We ran r2SCAN meta-GGA on zinc tin nitride in P21/c and found that its closest interatomic contact involving tin is 2.040 angstrom.